Calculations on ordered Na0.25Li0.75O (space group C2/m) with PBEsol yield an avg. distance from Li to its 6 NNs of 2.113 Å and an avg. distance from Na to its 6 NNs of 2.311 Å.
Calculations on NaLi3Ru4O8 (space group C2/m) with r2SCAN yield an avg. distance from Li to its 6 NNs of 2.070 Å and an avg. distance from Na to its 6 NNs of 2.168 Å.
With r2SCAN, we obtain for ordered Na0.25Li0.75N3 (space group C2/m) an avg. distance from Li to its 6 NNs of 2.261 Å and an avg. distance from Na to its 6 NNs of 2.383 Å.
Calculations on Li2MgZrSe4 (space group P2/m) with PBEsol yield an avg. distance from Li to its 6 NNs of 2.733 Å.